DFT results

optPBE-vdW run on tantalum nitride (Pm-3m, No. 221) finished: calculated bandgap energy = 0.00 eV; vs expt.: TaN (ε, hexagonal B35): band gap 0 eV (a metal, no gap)
r²SCAN run on TiSnTe4 (P2221) finished: volume = 31.5 A^3/atom
GGA-PBEsol run on La3YO6 (lanthanum yttrium oxide) (P3m1, No. 156) finished: volume = 15.3 A^3/atom
GGA-PBEsol run on Sr4Al6O12Te (I-43m, No. 217) finished: ΔE_f = -2.98 eV atom⁻¹
r²SCAN run on intermetallic TiPtAu (P4/nmm, No. 129) finished: ΔE_f = -0.79 eV atom⁻¹
GGA-PBEsol run on GaAl2P3 (gallium aluminum phosphide) (Imm2, No. 44), uniaxial [100] strain of +2% finished: volume = 20.5 A^3/atom
HLE16 run on YScAs2O8 (I-4m2, No. 119) finished: CBM effective mass = 0.86 m0
r²SCAN run on Ti3InC (titanium indium carbide) (Cmmm, No. 65) finished: volume = 15.8 A^3/atom